{"compound": "Fe5Co3B8", "space_group": "Pm", "system": "neutral missing B atom (VB) (site 6 of 8), 32-atom cell, from the pure elements", "method": "HSE", "remark": "doubtful: it includes the strain energy of another functional's geometry", "defect formation enthalpy ΔHf [eV]": 0.82}